Formula, Space group, Theory, Result, observed
KHTeO3, "P-1, #2", r2SCAN shifted to the HSE06 gap, RI (long-wavelength limit) 1.74; ε_∞ 3.04; optical constant n at 589 nm 1.78; long-wavelength Δn 0.115; birefringence at 589 nm 0.128; Abbe number 31, -
Ba2FeSbS5, "Pnma, #62", r2SCAN+rVV10 shifted to the HSE06 gap, RI (long-wavelength limit) 2.48; ε_∞ 6.14; optical constant n at 589 nm 2.74; long-wavelength Δn 0.022; birefringence at 589 nm 0.037; direct absorption edge (α = 1 μm⁻¹) 2.38 eV, -
Ba5Bi3O, "I4/mcm, #140", r2SCAN+rVV10 shifted to the HSE06 gap, RI (long-wavelength limit) 3.39; ε_∞ 11.5; optical constant n at 589 nm 3.76; long-wavelength Δn 0.534; birefringence at 589 nm 0.393; direct absorption edge (α = 1 μm⁻¹) 0.65 eV, -
Al2O3, "P21/c, #14", r2SCAN shifted to the HSE06 gap, RI (long-wavelength limit) 1.68; ε_∞ 2.83; optical constant n at 589 nm 1.70; long-wavelength Δn 0.011; birefringence at 589 nm 0.011; Abbe number 75, "Al2O3 (corundum, R-3c): size of the birefringence = 0.008 (ruby and sapphire varieties); Al2O3 (phase not stated): refractive index = 1.77 (at 589 nm), electronic permittivity = 3.1"
PdSnTe3, C2/m, r2SCAN+rVV10 shifted to the HSE06 gap, RI (long-wavelength limit) 3.69; ε_∞ 13.6; optical constant n at 589 nm 4.28; long-wavelength Δn 0.406; birefringence at 589 nm 1.288; direct absorption edge (α = 1 μm⁻¹) 1.09 eV, -
Sr2LaPaO6, "P21/c, #14", r2SCAN shifted to the HSE06 gap + spin-orbit coupling, RI (long-wavelength limit) 1.90; ε_∞ 3.59; optical constant n at 589 nm 1.92; long-wavelength Δn 0.023; birefringence at 589 nm 0.024; Abbe number 45, -
Li3IO4, "Pmn21, #31", r2SCAN shifted to the HSE06 gap, RI (long-wavelength limit) 1.84; ε_∞ 3.38; optical constant n at 589 nm 1.88; long-wavelength Δn 0.213; birefringence at 589 nm 0.237; Abbe number 25, -
CuZnV2O7, "C2, #5", r2SCAN shifted to the HSE06 gap, RI (long-wavelength limit) 2.02; ε_∞ 4.09; optical constant n at 589 nm 2.08; long-wavelength Δn 0.167; birefringence at 589 nm 0.188; Abbe number 23, -
SnAs2O7, "P21/c, #14", r2SCAN shifted to the HSE06 gap, RI (long-wavelength limit) 1.73; ε_∞ 3.00; optical constant n at 589 nm 1.76; long-wavelength Δn 0.018; birefringence at 589 nm 0.019; Abbe number 44, -
C14H11NO, "P-1, #2", r2SCAN+rVV10 shifted to the HSE06 gap, RI (long-wavelength limit) 1.83; ε_∞ 3.35; optical constant n at 589 nm 1.89; long-wavelength Δn 0.341; birefringence at 589 nm 0.388; Abbe number 19, -
Ba4PaIr3O12, "R-3m, #166", r2SCAN shifted to the HSE06 gap, RI (long-wavelength limit) 2.51; ε_∞ 6.28; optical constant n at 589 nm 3.28; long-wavelength Δn 0.711; birefringence at 589 nm 2.291; direct absorption edge (α = 1 μm⁻¹) 1.91 eV, -
Bi3NbO7, P-1, r2SCAN shifted to the HSE06 gap + spin-orbit coupling, RI (long-wavelength limit) 2.44; ε_∞ 5.96; optical constant n at 589 nm 2.57; long-wavelength Δn 0.048; birefringence at 589 nm 0.056; Abbe number 14, -
CaZn3V4O12, "P-1, #2", r2SCAN+U shifted to the HSE06 gap, RI (long-wavelength limit) 2.63; ε_∞ 6.94; optical constant n at 589 nm 3.14; long-wavelength Δn 0.223; birefringence at 589 nm 0.408; direct absorption edge (α = 1 μm⁻¹) 2.28 eV, -
RbZnScCl6, "P-31c, #163", r2SCAN+rVV10 shifted to the HSE06 gap, RI (long-wavelength limit) 1.70; ε_∞ 2.89; optical constant n at 589 nm 1.73; long-wavelength Δn 0.020; birefringence at 589 nm 0.024; Abbe number 36, -
Rb2Ca2O3, "P21/c, #14", r2SCAN shifted to the HSE06 gap, RI (long-wavelength limit) 1.72; ε_∞ 2.95; optical constant n at 589 nm 1.75; long-wavelength Δn 0.019; birefringence at 589 nm 0.020; Abbe number 30, -
K3Bi2ScSe6, "C2/m, #12", r2SCAN+rVV10 shifted to the HSE06 gap, RI (long-wavelength limit) 2.80; ε_∞ 7.86; optical constant n at 589 nm 3.23; long-wavelength Δn 0.357; birefringence at 589 nm 0.639; direct absorption edge (α = 1 μm⁻¹) 2.75 eV, -
RhSBr, "F-43m, #216", r2SCAN shifted to the HSE06 gap, RI (long-wavelength limit) 2.77; ε_∞ 7.68; optical constant n at 589 nm 3.19; direct absorption edge (α = 1 μm⁻¹) 2.29 eV; calculated blueshift of the absorption onset from the bandgap 0.21 eV; direct absorption edge (α = 10 μm⁻¹) 2.69 eV, -
BaSr2O3, "Immm, #71", r2SCAN shifted to the HSE06 gap, RI (long-wavelength limit) 1.86; ε_∞ 3.47; optical constant n at 589 nm 1.90; long-wavelength Δn 0.005; birefringence at 589 nm 0.006; Abbe number 33, -
K2MnTe2, "Ibam, #72", r2SCAN+rVV10 shifted to the HSE06 gap, RI (long-wavelength limit) 2.14; ε_∞ 4.57; optical constant n at 589 nm 2.28; long-wavelength Δn 0.103; birefringence at 589 nm 0.139; Abbe number 10, -
Rb2GeBr5Cl, "I4mm, #107", r2SCAN+rVV10 shifted to the HSE06 gap, RI (long-wavelength limit) 1.92; ε_∞ 3.67; optical constant n at 589 nm 2.03; long-wavelength Δn 0.030; birefringence at 589 nm 0.028; direct absorption edge (α = 1 μm⁻¹) 2.36 eV, -
Cs2KAmBr6, Fm-3m, r2SCAN+rVV10 shifted to the HSE06 gap, RI (long-wavelength limit) 1.65; ε_∞ 2.74; optical constant n at 589 nm 1.68; Abbe number 22; direct absorption edge (α = 1 μm⁻¹) 2.80 eV; calculated blueshift of the absorption onset from the bandgap 0.13 eV, -
IrBiSb, "P21/c, #14", r2SCAN shifted to the HSE06 gap, RI (long-wavelength limit) 5.23; ε_∞ 27.3; optical constant n at 589 nm 4.48; long-wavelength Δn 0.773; birefringence at 589 nm 0.431; direct absorption edge (α = 1 μm⁻¹) 0.68 eV, -
RbPb2UBr8, "P2/m, #10", r2SCAN+U shifted to the HSE06 gap, RI (long-wavelength limit) 1.95; ε_∞ 3.81; optical constant n at 589 nm 2.08; long-wavelength Δn 0.089; birefringence at 589 nm 0.222; direct absorption edge (α = 1 μm⁻¹) 2.35 eV, -
KY2CuS4, "Cmcm, #63", r2SCAN shifted to the HSE06 gap, RI (long-wavelength limit) 2.35; ε_∞ 5.52; optical constant n at 589 nm 2.50; long-wavelength Δn 0.128; birefringence at 589 nm 0.158; direct absorption edge (α = 1 μm⁻¹) 2.33 eV, -